Simulation summary

α-quartz SiO2(0001) with a geminal silanol density of 9.7 nm⁻², surface O atom (bonded to Si, and to W of the adsorbate; accepting an H bond from O; 0.3 Å above the adsorbate-free surface's top heavy atom) beside reacted W(NtBu)2(NMe2)2 (turned into C12H31N4W (with H from the slab, on O)), coverage 0.70 per nm² by r2SCAN+rVV10 (remark: other products may be lower) -> d(O–Si) 1.61 angstrom, O(surface)-W(adsorbate) bond distance 2.12 angstrom, H···A distance as acceptor A in O–H···A 1.79 angstrom